1. isolated slab with 6 metal-atom layers built from bulk P42/nmc HfO2 in the (101) orientation, indexed on a 3.6 × 3.6 × 5.2 Å cell, 1×2 cell, bare, doped with 2 Al for Hf and 1 O vacancy per 89 Å² cell, dopants in the outermost cation layer: r2SCAN+rVV10 (remark: not checked against measurements) solution energy E_sol with respect to α-alumina and monoclinic HfO2 0.387 eV per Al, ΔE_vac(doped) − ΔE_vac(undoped) with ΔE_vac taken as dopant-side face minus far face -0.14 eV